First-principles data

| crystal | case | method | remark | result |
|---|---|---|---|---|
| amorphous In-Ga-Zn oxide (In:Ga:Zn = 2:1:2) | O atom (bonded to 1 In and 3 Zn; 3.51 Å from the defect) at interstitial H (charge +1; as a hydroxyl; nearest metals Zn at 2.5 Å, Zn at 2.5 Å, Zn at 2.5 Å, In at 2.6 Å and In at 2.7 Å) | HSE06 on r2SCAN geometries | such values missed their lab check; a learned potential made the glass; the structure isn't a minimum in HSE06; the sign means little, as η is near 1 | electric quadrupole coupling constant C_Q of the O-17 nucleus -1.38 MHz |
| a-In–Ga–Zn–O with cation ratio In:Ga:Zn = 1:1:2 | O atom (bonded to 1 In and 3 Zn; 3.43 Å from the defect) at an O vacancy (charge +2; the missing O was bonded to 2 In and 1 Ga; nearest metals In at 2.2 Å, Ga at 2.5 Å, In at 2.5 Å, Zn at 3.4 Å and In at 3.9 Å) | DFT-r2SCAN | such values missed their lab check; a learned potential made the glass; includes a lasting rearrangement of the glass | electric quadrupole coupling constant C_Q of the O-17 nucleus -2.84 MHz; η (EFG) 0.32 |
| non-crystalline In-Ga oxide of metal composition In:Ga = 1:1 | O atom (bonded to 2 In and 1 Ga; 3.67 Å from the defect) at interstitial H (charge +1; as a hydroxyl; nearest metals Ga at 2.5 Å, Ga at 2.7 Å, In at 2.7 Å, In at 2.7 Å and Ga at 2.8 Å) | DFT-r2SCAN | such values missed their lab check; a learned potential made the glass | electric quadrupole coupling constant C_Q of the O-17 nucleus 5.53 MHz; η (EFG) 0.54 |
| InGaZnO4 with an amorphous structure | O atom (bonded to 2 In, 1 Ga and 1 Zn at 2.05 to 2.19 Å), defect-free, quenched sample 3 | r2SCAN with semicore states | such values missed their lab check; a learned potential made the glass | electric quadrupole coupling constant C_Q of the O-17 nucleus -1.43 MHz |
| a-In–Ga–Zn–O with cation ratio In:Ga:Zn = 1:1:4 | O atom (bonded to 1 Ga and 3 Zn; 3.59 Å from the defect) at interstitial H (charge -1; as H on metal; nearest metals Ga at 1.6 Å, In at 2.2 Å, Zn at 2.5 Å, In at 3.4 Å and Ga at 3.5 Å) | LAK on r2SCAN geometries | such values missed their lab check; a learned potential made the glass; usually not the lowest form at this charge; includes a lasting rearrangement of the glass; the sign means little, as η is near 1 | electric quadrupole coupling constant C_Q of the O-17 nucleus 1.42 MHz |
| non-crystalline In-Ga oxide of metal composition In:Ga = 1:5 | O atom (bonded to 3 Ga; 2.92 Å from the defect) at an O vacancy (charge +2; the missing O was bonded to 3 Ga; nearest metals Ga at 2.0 Å, Ga at 2.2 Å, Ga at 2.3 Å, Ga at 3.2 Å and Ga at 3.9 Å) | HSE06 on r2SCAN geometries | such values missed their lab check; a learned potential made the glass | electric quadrupole coupling constant C_Q of the O-17 nucleus 5.68 MHz |
| amorphous In-Ga oxide (In:Ga = 3:1) | O atom (bonded to 3 In and 1 Ga at 1.89 to 2.33 Å), defect-free, quenched sample 3 | HSE06 on r2SCAN geometries | such values missed their lab check; a learned potential made the glass | electric quadrupole coupling constant C_Q of the O-17 nucleus 2.34 MHz |
| a-In–Ga–Zn–O with cation ratio In:Ga:Zn = 3:1:1 | O atom (bonded to 1 In and 2 Ga; 2.85 Å from the defect) at an O vacancy holding one H (charge +1; as H on metal; the missing O was bonded to 2 In, 1 Ga and 1 Zn; nearest metals Ga at 1.9 Å, In at 2.4 Å, In at 2.5 Å, Zn at 2.6 Å and In at 3.4 Å) | DFT-r2SCAN | such values missed their lab check; a learned potential made the glass | electric quadrupole coupling constant C_Q of the O-17 nucleus 5.21 MHz; η (EFG) 0.43 |
| a-In–Ga–Zn–O with cation ratio In:Ga:Zn = 5:1:6 | O atom (bonded to 4 Zn; 3.90 Å from the defect) at an O vacancy (charge 0; the missing O was bonded to 1 In, 1 Ga and 2 Zn; nearest metals Ga at 1.5 Å, In at 2.0 Å, Zn at 2.1 Å, Zn at 2.8 Å and Zn at 2.9 Å) | DFT-r2SCAN | such values missed their lab check; a learned potential made the glass | electric quadrupole coupling constant C_Q of the O-17 nucleus 2.08 MHz; η (EFG) 0.38 |
| amorphous In-Ga-Zn oxide (In:Ga:Zn = 10:1:1) | O atom (bonded to 3 In and 1 Ga; 3.41 Å from the defect) at an O vacancy (charge 0; the missing O was bonded to 4 In; nearest metals In at 2.0 Å, In at 2.0 Å, In at 2.5 Å, In at 3.0 Å and Zn at 3.4 Å) | LAK on r2SCAN geometries | such values missed their lab check; a learned potential made the glass; it may ionize in a larger cell | electric quadrupole coupling constant C_Q of the O-17 nucleus 1.81 MHz |
| In2O3 with an amorphous structure | O atom (bonded to 3 In at 2.06 to 2.12 Å), defect-free, quenched sample 4 | HSE06 on r2SCAN geometries | such values missed their lab check; a learned potential made the glass | electric quadrupole coupling constant C_Q of the O-17 nucleus 5.15 MHz |
| a-In–Ga–Zn–O with cation ratio In:Ga:Zn = 1:3:2 | O atom (bonded to 2 Ga and 1 Zn; 3.91 Å from the defect) at an O vacancy holding one H (charge -1; as H on metal; the missing O was bonded to 1 Ga and 3 Zn; nearest metals Ga at 1.6 Å, Zn at 1.6 Å, Ga at 2.0 Å, Ga at 3.2 Å and Ga at 3.3 Å) | HSE06 on r2SCAN geometries | such values missed their lab check; a learned potential made the glass; it may ionize in a larger cell; metals trap two of the electrons, and in HSE06 such forms are almost never as stable as charge +1 | electric quadrupole coupling constant C_Q of the O-17 nucleus 6.12 MHz |